Simulation summary

crystal, symmetry, system, theory, result
(110)-oriented tetragonal TlLiSe2 surface, No. 122, film 6.3 angstroms in thickness, vdW-DF3-opt1, computed smallest direct gap 1.225 eV
TaPt, P4/nmm, "(110) surface, 11.8 Å film", DFT (r2SCAN), surface energy 2.14 J/m2